Simulation summary

At the HSE06 level, Sr2LuBiO6 in C2/m (-1.6% biaxial strain in the (010) plane) shows a lattice parameter along the a axis of 10.02 Å, a b of 5.983 Å, a unit-cell edge length c of 5.833 Å, a theoretical density of 7.616 g/cm3, a mean distance to the closest neighbouring atom of 2.160 Å and a shortest Lu nearest-neighbour distance of 2.179 Å.
At the r2SCAN level, Ti2Co2Ag in P4/mbm shows a compression modulus of 167 GPa.